Calculated properties

1. Pb3SnZnTe5 (R3m): optB88-vdW (remark: doubtful: it includes the strain energy of another functional's geometry) formation energy from the elements -0.32 eV per atom
2. trigonal Hf₂Zr₃S₇Se₃ (P3m1, #156): DFT (LDA) (remark: doubtful: it includes the strain energy of another functional's geometry) formation energy from the elements -1.57 eV per atom
3. orthorhombic CdK₂Ge (Cmcm, #63): SCAN (remark: doubtful: it includes the strain energy of another functional's geometry) formation energy from the elements -0.20 eV per atom
4. ZrTi2C3 (Immm): rev-vdW-DF2 (remark: doubtful: it includes the strain energy of another functional's geometry) formation energy from the elements -0.91 eV per atom
5. Nb3TeSe (Cmcm): DFT (LDA) (remark: doubtful: it includes the strain energy of another functional's geometry) formation energy from the elements -0.47 eV per atom
6. ZnNbF6 (Fm-3m): PET-MAD-S 1.6 (machine-learned potential) formation energy from the elements -2.94 eV per atom
7. trigonal Sn₂AuCo₉ (P3̄m1, #164): DFT (r2SCAN) (remark: doubtful: it includes the strain energy of another functional's geometry) formation energy from the elements 0.17 eV per atom
8. LuMg2La (Fm-3m): SOGGA formation energy from the elements -0.06 eV per atom